Computed values

- BaFeO3 in Pm-3m, Rb_Ba, substituted fraction x = 1/7: HSE06 (remark: doubtful: it includes the strain energy of another functional's geometry) energy of substitution 5.48 eV